{"compound": "TiSc3N4", "space_group": "Cmmm", "method": "r2SCAN+D3(BJ)-ATM", "DOS near E_F (about ±0.4 eV) [states/eV per atom]": 0.190}